Simulation summary

crystal; symmetry; functional; volumetric mass density [g/cm³]; formation energy ΔEcp relative to the most competing phases [meV/atom]; E_coh [eV atom⁻¹]; electronic density of states at the Fermi level N(EF) [per eV per atom]
Pd3Ge; #62; DFT (r2SCAN); 10.73; -8; 4.48; 0.19